Compound & Space group & Case & Method & Result \\
\hline
LaSc2In3 & P4/mmm & (110) surface, 10.2 Å film & r²SCAN+SOC & average DOS within approximately ±0.2 eV of the Fermi level 0.717 states/eV per atom \\
Cu$_3$BiS$_4$(110) surface & Pmn2$_1$, No. 31 & film 9.9 angstroms in thickness & PBEsol & average DOS within approximately ±0.2 eV of the Fermi level 0.668 states/eV per atom \\
TaPd$_3$(10-10) surface & P6$_3$/mmc, No. 194 & film 14.2 angstroms in thickness & PBEsol & average DOS within approximately ±0.2 eV of the Fermi level 0.605 states/eV per atom \\
BaZn & P63/mmc & - & r²SCAN+SOC & average DOS within approximately ±0.2 eV of the Fermi level 0.793 states/eV per atom \\
Ag$_5$Sn & C2/m, No. 12 & - & r2SCAN & average DOS within approximately ±0.2 eV of the Fermi level 0.235 states/eV per atom \\
V$_3$B$_2$(100) surface & P4/mbm, No. 127 & film 8.5 angstroms in thickness & LDA & average DOS within approximately ±0.2 eV of the Fermi level 0.705 states/eV per atom \\
Sc2MnRh3 & P-3m1 & - & PBEsol & average DOS within approximately ±0.2 eV of the Fermi level 0.291 states/eV per atom; spin polarization near E$_F$ 22.98 %; shear modulus (VRH average) 70.53 GPa; modulus of elasticity (Hill average) 185.2 GPa; elastic tensor component C$_{11}$ 263.1 GPa; elastic tensor component C$_{12}$ 121.3 GPa \\
L12 AgCu3 & Pm-3m & - & LDA & average DOS within approximately ±0.2 eV of the Fermi level 0.307 states/eV per atom \\
Pd$_8$AuZn$_2$(001) surface & C2/m, No. 12 & film 11.8 angstroms in thickness & HSE12 & average DOS within approximately ±0.2 eV of the Fermi level 0.368 states/eV per atom \\
HfNbCSn & - & (10-10) slab, t ≈ 8 Å, outermost Sn atoms replaced with Pb & r2SCAN & average DOS within approximately ±0.2 eV of the Fermi level 0.651 states/eV per atom \\
Zr3TaSi2 & Fmm2 & - & rMS-RPBEl & average DOS within approximately ±0.2 eV of the Fermi level 0.422 states/eV per atom \\
Sc5SnBi4 & I4/m & (001) surface, 8.9 Å film & r2SCAN & average DOS within approximately ±0.2 eV of the Fermi level 0.403 states/eV per atom \\